First-principles data

Compound  Symmetry  Theory  Volume [Å³/atom]
Nb2S  P4/nmm, No. 129  rev-vdW-DF2  17.0
V2Rh2Ge9  Imm2  HSE  19.7
CsNdCuTe3  Cmc21, No. 36  optB86b-vdW  33.6
KInThCl6  P-6, No. 174  r2SCAN+rVV10  26.1